Calculated properties

formula; symmetry; case; theory; remark; result
AuCu4Si; C2/m; neutral Si vacancy, 24-atom cell, from the pure elements; r2SCAN; doubtful; formation energy 0.19 eV
hexagonal Co12P7Y2; P-6; Ta_Y center (15-fold site), 1 in every 4 substituted; BEEF-vdW; -; "density of states within about 0.4 eV of the Fermi level 0.703 states/eV per atom; spin polarisation near the Fermi level -17.79 %; largest spin moment on one atom 1.016 μB"
tetragonal CdHg3Se4; I-42m; I_Se center, 1 in every 16 substituted; HSE06; -; substitution energy 0.42 eV
tetragonal AsIn4PSb2; I-42m; Sn_In center, 1 in every 16 substituted; HSEsol; -; largest spin moment on one atom 0.066 μB